TiAl3-type InPd3 (I4/mmm, No. 139) by PBEsol -> phonon-limited electrical resistivity at room temperature in the lowest-resistivity direction 3.88 μΩ·cm, maximum-to-minimum directional resistivity ratio 1.36, phonon-limited electrical resistivity at 77 K from the Ziman formula 0.83 μΩ·cm, temperature coefficient of the phonon-limited resistivity at room temperature 0.353 % per K, τ_Drude(300 K) 31.9 fs, plasma frequency (PBEsol) 5.70 eV
GaCsSbBr7 (Pnma, No. 62) by r2SCAN+rVV10 -> formation enthalpy -1.1 eV/atom
CdHg2IrTm4 (P4/mmm, No. 123) by r2SCAN (remark: 4f moments left out) -> total magnetic moment per atom 0.0 μB per atom
WTeO6 (P2_1/c, No. 14) by r2SCAN -> total magnetic moment per atom 0.0 μB per atom
ScSiBr (P-3m1) by PBE -> formation enthalpy -1.1 eV/atom
ordered Zn2SeI1.5Br0.5 (C2, No. 5) by HSE06+D3 -> calculated Eg 3.1 eV
La2Ir2I (R-3m) by r2SCAN+rVV10 -> formation enthalpy -1.1 eV/atom
InPd2Na (I4/mmm, No. 139) by a learned potential, harmonic, on a structure that the potential relaxed and DFT didn't -> frequency of the softest zone-centre optic mode with a machine-learning interatomic potential (negative when imaginary) 114 cm-1, MLIP highest zone-center phonon frequency without the non-analytical correction 264 cm-1, phonon ω_min over cell-doubling q (ML potential, < 0 if imaginary) 35 cm-1, frequency of the most unstable phonon mode with a machine-learned interatomic potential (negative, or 0 if all modes are stable) 0 cm-1, maximum phonon frequency (machine-learning potential) 270 cm-1, average vibrational frequency calculated with a machine-learned force field 146 cm-1